Simulation summary

Formula; System; Functional; Remark; Result
otherwise Cl-covered Ge(001)-2×1; reaction H* + H* → H2(g) (recombinative desorption) at the two atoms of one dimer (Ge-H and Ge-H), 2.56 nm² cell; transition-state theory on rev-vdW-DF2//r2SCAN+rVV10; r2SCAN+rVV10 missed its lab check on barriers; "log10 of the rate constant of crossing the barrier in s⁻¹ (300 °C) -1.7; log10 of the rate constant of crossing the barrier in s⁻¹ (400 °C) 0.6; log10 of the rate constant of crossing the barrier in s⁻¹ (500 °C) 2.4"
otherwise hydrogen-covered silicon (001)-(2×1) surface; reaction Ge2H6(g) → GeH3* + GeH3* (dissociative adsorption) at neighbouring atoms of two dimers in one row (bare Ge and bare Ge), 2.36 nm² cell; transition-state theory on rev-vdW-DF2//r2SCAN+rVV10; r2SCAN+rVV10 missed its lab check on barriers; "log10 of the rate constant of crossing the barrier in s⁻¹ (from the adsorbed state, 800 °C) 9.5; log10 of the rate constant of crossing the barrier in s⁻¹ (from the adsorbed state, 1000 °C) 9.9"
alpha-cristobalite SiO2 (101) surface, single silanol coverage 4.9 /nm²; reaction O-H* + SiH(NMe2)3 → O-Si(NMe2)3* + H2 (first ligand exchange), 1.63 nm² cell; transition-state theory on rev-vdW-DF2//r2SCAN+rVV10; r2SCAN+rVV10 missed its lab check on barriers; "log10 of the rate constant of crossing the barrier in s⁻¹ (from the adsorbed state, 100 °C) -9.3; log10 of the rate constant of crossing the barrier in s⁻¹ (from the adsorbed state, 200 °C) -4.5; log10 of the rate constant of crossing the barrier in s⁻¹ (from the adsorbed state, 300 °C) -1.4; log10 of the rate constant of crossing the barrier in s⁻¹ (from the adsorbed state, 400 °C) 0.7"
otherwise H-covered Si(001)-2×1, with one C atom in the nearest like top site that isn't bonded to the site; reaction SiH2Cl2(g) → SiH2Cl* + Cl* (dissociative adsorption) at the two atoms of one dimer (bare Si and bare Si), 2.36 nm² cell; transition-state theory on r2SCAN+rVV10; this method missed its lab check on barriers; "log10 of the rate constant of crossing the barrier in s⁻¹ (from the adsorbed state, 800 °C) 11.2; log10 of the rate constant of crossing the barrier in s⁻¹ (from the adsorbed state, 1000 °C) 11.2"
otherwise clean Si(001)-2×1 under −3.0% in-plane strain; "reaction SiH2Cl* → SiHCl* + H* (decomposition of an adsorbed fragment; the group's H moves to a surface Si atom that is two bonds from its site, and its Si atom bonds to a surface Si atom that is two bonds from its site) at the two atoms of one dimer (Si-SiH2Cl and Si-Cl), 2.22 nm² cell"; transition-state theory on RPBE//r2SCAN+rVV10; "r2SCAN+rVV10 missed its lab check on barriers; a state with two lone dangling bonds may have a lower, spin-polarized form; the saddle may be that of another motion"; "log10 of the rate constant of crossing the barrier in s⁻¹ (400 °C) 4.7; log10 of the rate constant of crossing the barrier in s⁻¹ (600 °C) 6.4; log10 of the rate constant of crossing the barrier in s⁻¹ (800 °C) 7.6; log10 of the rate constant of crossing the barrier in s⁻¹ (1000 °C) 8.3"
Si(001)-(2×1)-H surface in which the nearest equivalent top-layer site not bonded to the reaction site holds one As atom; reaction H* + H* → H2(g) (recombinative desorption) at the two atoms of one dimer (Si-H and Si-H), no H on As, 2.36 nm² cell; transition-state theory on rev-vdW-DF2//r2SCAN+rVV10; r2SCAN+rVV10 missed its lab check on barriers; "log10 of the rate constant of crossing the barrier in s⁻¹ (400 °C) -4.9; log10 of the rate constant of crossing the barrier in s⁻¹ (600 °C) -0.7; log10 of the rate constant of crossing the barrier in s⁻¹ (800 °C) 1.9; log10 of the rate constant of crossing the barrier in s⁻¹ (1000 °C) 3.8"
amorphous HfO2 with 6.7 F per nm²; etch step *HfF5 + *O + HF(g) + HF(g) → *HfF5-F + *O-H + HF(g) (HF splitting its H-F bond over HfF5 and O, with a second HF as the proton's relay), at a site where one Hf atom starts bonded to F at 1.89, F at 2.06, F at 2.09, F at 2.15, F at 2.16, O at 1.96 Å, 1.19 nm² cell; transition-state theory on ωB97M-V//r2SCAN+rVV10; "not checked against measurements; one patch of a glass that a learned potential made; one site of one small amorphous model; the barrier may be largely the molecule's release from another site; the products lie above the transition state; the surface is metastable, as it has a lower form"; "log10 of the rate constant of crossing the barrier in s⁻¹ (from the adsorbed state, 25 °C) 4.7; log10 of the rate constant of crossing the barrier in s⁻¹ (from the adsorbed state, 250 °C) 8.5; log10 of the rate constant of crossing the barrier in s⁻¹ (from the adsorbed state, 600 °C) 10.5"
amorphous Si3N4 with 4.3 F and 4.3 NH per nm²; "etch step (*N)SiF3 + HF(g) + HF(g) → *NH + HF(g) + SiF4(g) (HF breaking the last Si-N back bond, with a second HF as the proton's relay; once the site has reacted with 2 HF), at the Si that starts bonded to F at 1.57, F at 1.57, F at 1.58 and N at 1.68 Å, whose 1.68 Å bond breaks, 1.16 nm² cell"; transition-state theory on r2SCAN+rVV10; "this method missed its lab check on barriers; a higher saddle may lie on the way; a lower adsorbed state, with the proton already passed, may exist; its edge-sharing tetrahedra may be unusually reactive; one patch of a glass that a learned potential made; one site of one small amorphous model; the reference surface relaxed to a lower form; the surface is metastable, as it has a lower form"; "log10 of the rate constant of crossing the barrier in s⁻¹ (from the adsorbed state, 25 °C) -4.3; log10 of the rate constant of crossing the barrier in s⁻¹ (from the adsorbed state, 250 °C) 2.2; log10 of the rate constant of crossing the barrier in s⁻¹ (from the adsorbed state, 600 °C) 5.6"
bare Mo(110); reaction SiH3(NiPr2) → SiH3* + NiPr2* (dissociative adsorption), 1.12 nm² cell; transition-state theory on rev-vdW-DF2//r2SCAN+rVV10; "r2SCAN+rVV10 missed its lab check on barriers; a lower path may exist"; "log10 of the rate constant of crossing the barrier in s⁻¹ (from the adsorbed state, 100 °C) 8.1; log10 of the rate constant of crossing the barrier in s⁻¹ (from the adsorbed state, 200 °C) 9.2; log10 of the rate constant of crossing the barrier in s⁻¹ (from the adsorbed state, 300 °C) 9.9; log10 of the rate constant of crossing the barrier in s⁻¹ (from the adsorbed state, 400 °C) 10.4"
α-phase Al2O3(0001) surface after hydroxylation, with an areal density of bridging OH of 15.3 nm⁻²; reaction O-H* + AlEt3 → O-AlEt2* + C2H6 (first ligand exchange), 1.37 nm² cell; transition-state theory on HSE06-D3(BJ)//r2SCAN+rVV10; "r2SCAN+rVV10 missed its lab check on barriers; a higher saddle may lie on the way"; "log10 of the rate constant of crossing the barrier in s⁻¹ (from the adsorbed state, 100 °C) 4.4; log10 of the rate constant of crossing the barrier in s⁻¹ (from the adsorbed state, 200 °C) 6.1; log10 of the rate constant of crossing the barrier in s⁻¹ (from the adsorbed state, 300 °C) 7.3; log10 of the rate constant of crossing the barrier in s⁻¹ (from the adsorbed state, 400 °C) 8.1"
amorphous InGaZnO4 with 6.9×10¹⁴ OH/cm²; reaction O-H* + SiH3(NiPr2) → O-SiH3* + HNiPr2 (first ligand exchange), 1.16 nm² cell; transition-state theory on r2SCAN+rVV10; "this method missed its lab check on barriers; a higher saddle may lie on the way; one patch of a glass that a learned potential made"; "log10 of the rate constant of crossing the barrier in s⁻¹ (from the adsorbed state, 100 °C) 4.8; log10 of the rate constant of crossing the barrier in s⁻¹ (from the adsorbed state, 200 °C) 6.4; log10 of the rate constant of crossing the barrier in s⁻¹ (from the adsorbed state, 300 °C) 7.4; log10 of the rate constant of crossing the barrier in s⁻¹ (from the adsorbed state, 400 °C) 8.1"